First-principles data

rhombohedral Zn7S4Se3 in R3m was studied in DFT (r2SCAN), where its directionally averaged hole effective mass (harmonic mean) equals 0.436 m_0.
tetragonal AgMgSbO4 in I-4 was studied in hybrid DFT (HSE06) (remark: doubtful), where its directionally averaged hole effective mass (harmonic mean) equals 4.756 m_0.
orthorhombic Bi3SbS4O4 in Amm2 was studied in DFT (r2SCAN) (remark: doubtful: the gap is so narrow that the bands may be inverted), where its directionally averaged hole effective mass (harmonic mean) equals 0.808 m_0.
Within rVV10, trigonal Zn2Al2Se5 in P-3m1 is found to have a directionally averaged hole effective mass (harmonic mean) of 0.595 m_0, a polycrystalline shear modulus in the Voigt-Reuss-Hill approximation of 19.57 GPa, an aggregate Young's modulus Y (VRH) of 50.78 GPa, an elastic tensor component C11 of 91.65 GPa and an elastic tensor component C12 of 36.61 GPa.
Within DFT (PBEsol), monoclinic ordered FrKBr0.5Cl1.5 in Pm (remark: doubtful) is found to have a directionally averaged hole effective mass (harmonic mean) of 2.015 m_0.
Within DFT (r2SCAN), CsRbPb2STe2 in Cm is found to have a directionally averaged hole effective mass (harmonic mean) of 1.016 m_0, a highest Γ-point phonon frequency of the simulation cell of 227.8 cm⁻¹ and a ΔE_mix vs. C2/m Cs2Pb2STe2 and C2/m Rb2Pb2STe2 of 2.070 meV atom⁻¹.
triclinic ordered BeZn1.5Cd0.5SeSTe in P1 was studied in DFT (r2SCAN) (remark: doubtful), where its directionally averaged hole effective mass (harmonic mean) equals 0.529 m_0.
cubic LiNbIrTl in F-43m was studied in DFT (PBEsol), where its directionally averaged hole effective mass (harmonic mean) equals 0.263 m_0, its polycrystalline shear modulus in the Voigt-Reuss-Hill approximation equals 58.99 GPa, its aggregate Young's modulus Y (VRH) equals 158.3 GPa, its elastic tensor component C11 equals 213.9 GPa and its elastic tensor component C12 equals 143.3 GPa.
In7AlP8 in R3m was studied in DFT (r2SCAN), where its directionally averaged hole effective mass (harmonic mean) equals 0.215 m_0.
Within DFT (PBEsol), rhombohedral KLi2P in R3m (remark: doubtful) is found to have a directionally averaged hole effective mass (harmonic mean) of 0.587 m_0.
trigonal ordered MgPb2Se2.5Te0.5 in P3m1 was studied in DFT (PBEsol), where its directionally averaged hole effective mass (harmonic mean) equals 0.686 m_0.
orthorhombic ordered TlOCl0.5I0.25Br0.25 in Fmm2 was studied in r2SCAN+D3(BJ) (remark: doubtful), where its directionally averaged hole effective mass (harmonic mean) equals 0.855 m_0.